Calculations on a neutral C vacancy in Cr3GaC2 in P63/mmc (48-atom cell) with BEEF-vdW (remark: doubtful) yield an electronic density of states near the Fermi level (within about 0.4 eV) of 0.885 states/eV per atom, a spin polarization near the Fermi level of 22.90 %, a total spin moment per cell of 25.59 Bohr magnetons and a maximum atom-resolved spin moment of 1.613 Bohr magnetons. Calculations on As_S (site 3 of 3) in trigonal Pt5S3Se5Te2 in P3m1, trigonal (1 in 9) with rVV10 yield an electronic density of states near the Fermi level (within about 0.4 eV) of 0.303 states/eV per atom. Calculations on the (11-20) rhombohedral Hf2MgC surface in R3m, rhombohedral (8.1 Å film) with PBEsol yield an electron work function of 3.43 eV. Calculations on RaAg2SiS4 in I222 with HSE12s yield a median ħω of optical transitions of 7.031 eV. Calculations on a sheet of Co2TeO3Cl2 in P21/m (1 layer) with r²SCAN+rVV10 yield a cleaving energy of 0.76 J/m2. Calculations on Ge_In (next to 3 As and 1 P) in trigonal Al4In2P3As3 in P3m1, trigonal (1 in 8) with AM05 (remark: doubtful: the moment doesn't fit the electron count, so bands are partly filled on this k-mesh) yield a total spin moment per cell of 0.554 Bohr magnetons and a maximum atom-resolved spin moment of 0.074 Bohr magnetons. With HSE06, we obtain for the (11-20) surface of RuCoCu2Al6 in P3m1 (6.1 Å film) (remark: doubtful: it includes the strain energy of another functional's geometry) a surface energy per unit area of 1.68 J/m2. With HSE06, we obtain for Pt substituting for Zn in ilmenite-type ZnSiO3 in R-3 (12.5% Pt) a lattice parameter along the a axis of 4.752 Å, a c of 14.05 Å, a mean dopant–neighbour distance over the 3 closest atoms of 2.142 Å and a change in cell volume per atom of 2.104 %. With r2SCAN, we obtain for monoclinic Au2CaBa3O4Cl2 in Pm, monoclinic (remark: doubtful) a hole eff. mass (directional harmonic avg.) of 4.542 m_e. Calculations on the (11-20) surface of LaPdAuAg in R3m (4.6 Å film) with r2SCAN yield an average nearest-neighbor distance of 2.799 Å, a slab thickness d between the centres of the outermost atoms of 2.690 Å and a closest atom–atom distance of 2.727 Å. Calculations on Lu substituting for Y (next to 2 Sb, 1 Sn and 3 Te) in Y8SnSb3Te4 in R-3m (12.5% Lu) with HSE06 yield an electronic density of states near the Fermi level (within about 0.4 eV) of 0.302 states/eV per atom. With RPA@r²SCAN, we obtain for GaBN2 in P-4m2 (remark: doubtful: the cell and its end members may not have kept one structure) a ΔH_mix relative to GaN (F-43m) and BN (F-43m) of 359.3 meV atom⁻¹. With HSE06, we obtain for the (100) surface of MgSeO3 in Pnma (5.9 Å film) an E_vac − E_CBM of 2.56 eV. With r2SCAN, we obtain for the (110) surface of Sn5Te6 in C2/m (18.6 Å film) a surface energy per unit area of 0.19 J/m2. With HSE06, we obtain for In_Al (3-fold site) in hexagonal Al3YC3 in P63/mmc, hexagonal (1 in 18) a computed widest gap in the density of states around EF of 0.688 eV and a computed highest occupied to lowest unoccupied eigenvalue gap of 0.688 eV. Calculations on orthorhombic CoRhZr2 in Cmcm, orthorhombic with MACE-MPA-0 (machine-learned potential) yield a bulk modulus of 134 GPa.